Calculated properties

[HSE06] Pb₃Sn₂Se₂Te₃(100) slab (space group C2/m), 12.7 Å thin film: electron affinity (EA) = 3.9 eV